DFT results

| compound | symmetry | system | method | volume [Å³ per atom] |
|---|---|---|---|---|
| Pb₆STe₅ | C2/m, monoclinic | -2% (010) biaxial strain | PET-OMat-S (machine-learned potential) | 33.2 |
| InScB2N4 | I-42m | - | DFT-LDA | 9.3 |